the transition state of the gas-phase ligand exchange Ti(CH3)I3 + Al(CH3)3 → Ti(CH3)2I2 + Al(CH3)2I, singlet path; ωB97X-D3(BJ); length of the forming Al–I bond: 2.80 Å; Mayer bond order (MBO) of the Al–I bond being formed: 0.30
prereaction complex for the ligand exchange TiHI3(g) + AlH3(g) → TiH2I2(g) + AlH2I(g), 2S+1 = 1; ωB97X-D3(BJ); Al-I bond distance (bond that forms during the reaction): 4.09 Å; Al–I Mayer BO (bond made in the reaction): 0.00